Simulation summary

formula & case & method & remark & thermochemical threshold energy at 0 K [eV] \\
\hline
reaction CuClBr(g) + e⁻ → CuBr(g) + Cl⁻(g) & - & B2GP-PLYP-D3(BJ)//ωB97X-D3(BJ) & not checked against measurements; the double hybrid and the other functionals disagree & -1.72 \\
electron ionization of gaseous AsF with loss of a neutral fluorine atom to leave As⁺ + 2e⁻ & - & r2SCAN-D4//ωB97X-D3(BJ) & not checked against measurements; an atom's spin-orbit lowering may be too small & 14.26 \\
Cl⁺ fragment ion production via e⁻ + SnClI → SnI + Cl⁺ + 2e⁻ in the gas phase & - & CCSD(T)//ωB97X-D3(BJ) & not checked against measurements & 16.68 \\
gas-phase electron-impact dissociative ionization RuS3 + e⁻ → RuS2⁺ (rearranged) + S + 2e⁻ & - & ωB97M-V//ωB97X-D3(BJ) & not checked against measurements; unsure, as CCSD(T) disagrees; the double hybrid and the other functionals disagree; spin-contaminated & 11.02 \\
GaFBr⁺ formation from gas-phase GaFBr2 (e⁻ + GaFBr2 → GaFBr⁺ + Br + 2e⁻) & - & ωB97M-V//ωB97X-D3(BJ) & not checked against measurements & 11.85 \\
the gas-phase dissociative ionization e⁻ + NClBr2 → NClBr + Br⁺ + 2 e⁻ & - & PBE0-D3(BJ)//ωB97X-D3(BJ) & not checked against measurements & 12.75 \\
gas-phase dissociative ionization e⁻ + RhH(chd) → RhH + chd⁺ + 2 e⁻ & chd: 1,3-cyclohexadiene & r2SCAN-D4//ωB97X-D3(BJ) & not checked against measurements & 10.06 \\
gas-phase ion-pair formation e⁻ + GeH3(NEt2) → GeH2(NEt2)⁺ + H⁻ + e⁻ & - & r2SCAN-D4//ωB97X-D3(BJ) & not checked against measurements & 8.88 \\
gas-phase dissociative ionization e⁻ + Ir(NMe2) → Ir⁺ + NMe2 + 2 e⁻ & - & B2GP-PLYP-D3(BJ)//ωB97X-D3(BJ) & not checked against measurements; a ground state's spin is unsure & 11.75 \\
the gas-phase dissociative ionization e⁻ + Rh(MeCp)(CO) → Rh(MeCp)⁺ + CO + 2 e⁻ & - & r2SCAN-D4//ωB97X-D3(BJ) & not checked against measurements; a ground state's spin is unsure & 8.61 \\
gas-phase dissociative ionization e⁻ + Y(OMe) → Y + OCH3⁺ (rearranged) + 2 e⁻ & - & r2SCAN-D4//ωB97X-D3(BJ) & not checked against measurements; an atom's spin-orbit lowering may be too small & 12.19 \\
gas-phase dissociative electron attachment e⁻ + Ru(CO)3(PMe3) → Ru(CO)3⁻ + PMe3 & - & PBE0-D3(BJ)//ωB97X-D3(BJ) & not checked against measurements & 0.42 \\
the gas-phase dissociative ionization e⁻ + SnMe2(CF3) → SnMe2⁺ + CF3 + 2 e⁻ & - & r2SCAN-D4//ωB97X-D3(BJ) & not checked against measurements & 9.25 \\
gas-phase dissociative electron attachment e⁻ + GaMe2(OSiH3) → GaMe2 + SiH3O⁻ & - & PBE0-D3(BJ)//ωB97X-D3(BJ) & not checked against measurements & 1.67 \\
the gas-phase dissociative electron attachment e⁻ + α-terpinene → C7H9⁻ (SMILES CC1=CC=[C]CC1) + iPr & parent molecule: 1-isopropyl-4-methyl-1,3-cyclohexadiene & ωB97M-V//ωB97X-D3(BJ) & not checked against measurements & 3.31 \\
the gas-phase dissociative electron attachment e⁻ + Ru(allyl)Br(CO)3 → RuBr(CO)3⁻ + allyl & - & ωB97M-V//ωB97X-D3(BJ) & not checked against measurements & -0.05 \\